Simulation summary

We ran r2SCAN+rVV10 on 1,2,4-triazole adsorbed on amorphous HfO2 with 6.7 OH per nm² (coverage 0.84 per nm², intact) (remark: one small patch, and a learned potential made the glass) and found that its shortest bond from adsorbate N to surface Hf is 2.46 Å, its largest change in N-H bond length on adsorption is 0.012 Å, its largest change in C-N bond length on adsorption is -0.010 Å and its largest change in N-N bond length on adsorption is -0.003 Å.